According to r2SCAN-L, AlScN2 (aluminum scandium nitride) (C2/m, monoclinic) (+3% biaxial strain in the (100) plane, other dimensions held) has an energy relative to the unstrained cell of 28.61 meV/atom and a mean in-plane stress, positive in tension of 14.90 GPa.

At the HSE06 level, Sr4Te3 (strontium telluride) (R-3m, rhombohedral) (+2% uniaxial strain along [11-20], other dimensions held) shows an energy relative to the unstrained cell of 2.250 meV/atom and a uniaxial stress, positive in tension of 0.868 GPa.

According to r2SCAN, Sr2AsCl (R-3m, rhombohedral) (+1% biaxial strain in the (0001) plane) has an energy relative to the unstrained cell of 1.330 meV/atom and a mean in-plane stress, positive in tension of 0.673 GPa.

At the r2SCAN+D3(BJ) level, Sc2SiGeSe6 (R3, rhombohedral) (-1.5% biaxial strain in the (0001) plane) shows an energy relative to the unstrained cell of 4.302 meV/atom and a mean in-plane stress, positive in tension of -1.922 GPa.